DFT results

| formula | symmetry | case | functional | result |
|---|---|---|---|---|
| Ga2CO | P-4m2 | - | r²SCAN | density 5.721 g/cm³; mean distance to the nearest neighbour 1.971 Å; lattice constant a 3.346 Å; lattice constant c 4.341 Å; mean distance from the Ga site to its 4 nearest neighbours 1.996 Å |
| Mg2Zn3Se3Te2 | R3m | - | HSE06 | density 4.543 g/cm³; mean distance to the nearest neighbour 2.553 Å; lattice constant a 4.228 Å; mean distance from the Mg site to its 4 nearest neighbours 2.653 Å |
| Ga5As4P | Imm2 | - | r²SCAN | density 5.077 g/cm³; mean distance to the nearest neighbour 2.417 Å; lattice constant a 3.979 Å; lattice constant b 19.88 Å; lattice constant c 5.618 Å; mean distance from the P site to its 4 nearest neighbours 2.382 Å |
| Cu2CdZnO4 | I-42m | - | PBEsol | density 6.981 g/cm³; mean distance to the nearest neighbour 1.988 Å; lattice constant a 5.320 Å; lattice constant c 6.201 Å; mean distance from the Cu site to its 4 nearest neighbours 1.937 Å |
| Sr2Mg3O5 | Immm | - | PBEsol | density 4.255 g/cm³; mean distance to the nearest neighbour 2.135 Å; lattice constant a 3.356 Å; lattice constant b 4.107 Å; mean distance from the Mg site to its first shell of neighbours 2.036 Å |
| PtGe | P2_13 | - | PBEsol | density 13.84 g/cm³; mean distance to the nearest neighbour 2.563 Å; lattice constant a 5.046 Å; mean distance from the Pt site to its 13 nearest neighbours 2.943 Å |
| CaLi2SiSTe3 | Cm | - | r²SCAN | density 3.851 g/cm³; mean distance to the nearest neighbour 2.445 Å; lattice constant a 8.699 Å; lattice constant b 10.13 Å; lattice constant c 6.318 Å; β of the conventional cell 129.7 ° |
| Ba3Sr5Ge16 | Pm | - | PBEsol | density 5.111 g/cm³; mean distance to the nearest neighbour 2.795 Å; lattice constant a 8.930 Å; lattice constant b 6.585 Å; lattice constant c 11.12 Å; β of the conventional cell 90.19 ° |
| CaSr3S4 | P4/mmm | - | HSE06 | density 3.382 g/cm³; mean distance to the nearest neighbour 2.931 Å; lattice constant a 4.217 Å; lattice constant c 11.90 Å; mean distance from the Ca site to its 6 nearest neighbours 2.954 Å |
| BeCd2SSe2 | P3m1 | - | r²SCAN | density 6.052 g/cm³; mean distance to the nearest neighbour 2.626 Å; lattice constant a 3.763 Å; lattice constant c 9.481 Å; mean distance from the Be site to its 6 nearest neighbours 2.521 Å |
| YMgAl | Imma | - | r²SCAN | density 3.419 g/cm³; mean distance to the nearest neighbour 3.028 Å; lattice constant a 5.698 Å; lattice constant b 5.861 Å; lattice constant c 8.155 Å; mean distance from the Y site to its 16 nearest neighbours 3.424 Å |
| Hf2VW | Fm-3m | - | r²SCAN | density 13.29 g/cm³ |
| Nb4N2PAs | P-6m2 | - | PBEsol | density 7.787 g/cm³; mean distance to the nearest neighbour 2.284 Å; lattice constant a 3.262 Å; lattice constant c 11.70 Å; mean distance from the Nb site to its 3 nearest neighbours 2.181 Å |
| La2NCl | R-3m | - | r²SCAN | density 6.166 g/cm³; mean distance to the nearest neighbour 2.701 Å; lattice constant a 3.772 Å; lattice constant c 21.46 Å; mean distance from the N site to its 6 nearest neighbours 2.564 Å |
| CaAcGaO4 | I4mm | - | r²SCAN | density 7.096 g/cm³; mean distance to the nearest neighbour 2.100 Å; lattice constant a 3.799 Å; lattice constant c 13.00 Å; mean distance from the Ca site to its 9 nearest neighbours 2.631 Å |
| ordered In0.5Al0.5Si | P4/mmm | - | r²SCAN | density 4.411 g/cm³; mean distance to the nearest neighbour 2.653 Å; lattice constant a 3.440 Å; lattice constant c 6.298 Å; mean distance from the Si site to its 13 nearest neighbours 3.036 Å |
| Pb2SnCl6 | R-3m | - | r2SCAN+rVV10 | density 4.582 g/cm³; mean distance to the nearest neighbour 2.894 Å; lattice constant a 4.340 Å; lattice constant c 49.70 Å; mean distance from the Cl site to its 3 nearest neighbours 2.895 Å |
| Na4Br3Cl | Pm-3m | - | r²SCAN | density 3.044 g/cm³; mean distance to the nearest neighbour 2.925 Å; lattice constant a 5.851 Å; mean distance from Br to its 6 nearest neighbours 2.925 Å; mean distance from Cl to its 6 nearest neighbours 2.925 Å |
| Sn2Pt2S2Te5Se | Cm | - | PBEsol | density 7.912 g/cm³; mean distance to the nearest neighbour 2.596 Å; lattice constant b 7.822 Å; lattice constant c 8.702 Å; β of the conventional cell 128.4 °; mean distance from the Sn site to its first shell of neighbours 2.621 Å |
| ordered Sn0.5Si0.5O2 | P1 | - | PBEsol | density 3.043 g/cm³; mean distance to the nearest neighbour 1.705 Å; lattice constant a 5.292 Å; lattice constant b 7.081 Å; lattice constant c 7.089 Å; mean distance from Sn to its 4 nearest neighbours 1.940 Å |
| NbZn2Al3 | P4/mmm | - | r²SCAN | density 5.325 g/cm³; mean distance to the nearest neighbour 2.798 Å; lattice constant a 2.800 Å; lattice constant c 12.12 Å; mean distance from the Zn site to its 8 nearest neighbours 2.798 Å |
| Ga6PNSb4 | C222 | - | r²SCAN | density 5.536 g/cm³; mean distance to the nearest neighbour 2.372 Å; lattice constant a 5.762 Å; lattice constant b 17.17 Å; lattice constant c 5.763 Å; mean distance from N to its 4 nearest neighbours 2.080 Å |
| MgHf2Sn | P4/mmm | - | r²SCAN | density 9.822 g/cm³; mean distance to the nearest neighbour 3.063 Å; lattice constant a 4.332 Å; lattice constant c 4.504 Å; mean distance from the Hf site to its 12 nearest neighbours 3.104 Å |
| ordered Sn0.2Ge0.7Si0.1 | P1 | - | r²SCAN | density 5.197 g/cm³; mean distance to the nearest neighbour 2.473 Å; lattice constant a 5.837 Å; lattice constant b 7.130 Å; lattice constant c 7.132 Å; mean distance from Ge to its 4 nearest neighbours 2.504 Å |
| LiC2N2Br | C2/m | - | PBEsol | density 2.380 g/cm³; mean distance to the nearest neighbour 1.469 Å; lattice constant a 6.012 Å; lattice constant c 8.130 Å; mean distance from the Li site to its 6 nearest neighbours 2.450 Å |
| ordered W0.5Mo0.5 | P2_1/m | - | r²SCAN | density 14.72 g/cm³; mean distance to the nearest neighbour 2.733 Å; lattice constant a 2.740 Å; lattice constant b 4.462 Å; lattice constant c 5.244 Å; β of the conventional cell 100.0 ° |
| MoPtNi2 | Pmm2 | - | r²SCAN | density 13.17 g/cm³; mean distance to the nearest neighbour 2.547 Å; lattice constant a 2.693 Å; lattice constant b 4.256 Å; lattice constant c 4.492 Å; mean distance from the Pt site to its 12 nearest neighbours 2.641 Å |
| SrMgPdSnGe | C222_1 | - | r²SCAN | density 5.916 g/cm³; mean distance to the nearest neighbour 2.797 Å; lattice constant a 6.411 Å; lattice constant b 11.48 Å; lattice constant c 6.248 Å; mean distance from Ge to its 5 nearest neighbours 2.648 Å |
| CuAu-ordered In0.5Ga0.5Sb | - | 1/1 superlattice | r²SCAN | density 5.560 g/cm³; mean distance to the nearest neighbour 2.718 Å; lattice constant a 4.483 Å; lattice constant c 6.363 Å; mean distance from In to its 4 nearest neighbours 2.813 Å; mean distance from Ga to its 4 nearest neighbours 2.686 Å |
| Pb2ZnSSe2 | Imm2 | - | PBEsol | density 7.725 g/cm³; mean distance to the nearest neighbour 2.743 Å; lattice constant a 3.968 Å; lattice constant b 5.891 Å; lattice constant c 12.32 Å; mean distance from the Zn site to its 6 nearest neighbours 2.715 Å |
| Mg2ZrIn | P4/mmm | - | r²SCAN | density 4.764 g/cm³; mean distance to the nearest neighbour 3.096 Å; lattice constant a 3.249 Å; mean distance from the Mg site to its 12 nearest neighbours 3.159 Å |
| BaZrV2O8 | P-3m1 | - | HSE06 | density 3.793 g/cm³; mean distance to the nearest neighbour 1.815 Å; lattice constant a 5.625 Å; lattice constant c 7.325 Å; mean distance from the Zr site to its 6 nearest neighbours 2.075 Å |